| formula | symmetry | system | theory | remark | result |
|---|---|---|---|---|---|
| Au$_{3}$RbSi | R3m | - | PBEsol | - | elastic constant C44 17.16 GPa; Poisson's ratio (Hill average) 0.371; longitudinal speed of sound in a polycrystal 3.038 km/s; transverse speed of sound in a polycrystal 1.377 km/s; elastic Debye temperature 163.3 K |
| AlMn$_{3}$ | Fm$\bar{3}$m | - | WC | not the ground state | magnetic moment 1.5 μB/atom |
| half-Heusler TiPtGe | F-43m | - | PBEsol | - | volume 17 Å³/atom |
| Ru$_{2}$WNbTa$_{2}$ | Cmmm | external pressure of 5 GPa | r²SCAN | without LO-TO splitting | highest zone-center phonon 248 cm-1 |
| TaLaO$_{4}$ | C2/c | - | HSE06 | - | calculated band gap 5.7 eV |
| CdMg$_{3}$Se$_{4}$ | P$\bar{4}$m2 | - | PBEsol+SOC | without LO-TO splitting | highest zone-center phonon 318 cm-1 |
| Ta$_{2}$GaAlCa$_{2}$O$_{10}$ | C2 | - | PBEsol | - | electron effective mass 0.91 m_e |
| Al$_{4}$Se$_{3}$S$_{3}$ | P1 | - | PBEsol | - | longitudinal speed of sound in a polycrystal 4.315 km/s; transverse speed of sound in a polycrystal 2.562 km/s; elastic Debye temperature 297.1 K |
| AlCsS$_{2}$ | Ama2 | - | vdW-DF-cx | - | calculated band gap 3.3 eV |
| PdCs$_{2}$H$_{4}$ | P4$_{2}$/mnm | uniaxial [001] strain of +3.6% | r²SCAN+D3(BJ)-ATM | - | calculated smallest direct gap 3.150 eV |
| V$_{3}$Li$_{2}$NaO$_{6}$ | Cm | - | HSE06 | doubtful | electron effective mass 0.87 m_e |
| Cd$_{3}$MgGe$_{8}$ | R$\bar{3}$m | - | r²SCAN | - | density 5.897 g/cm³; mean distance to the nearest neighbour 2.656 Å; lattice constant a 7.880 Å; lattice constant c 14.80 Å; mean distance from Mg to its 8 nearest neighbours 2.942 Å; mean distance from Cd to its 8 nearest neighbours 2.997 Å |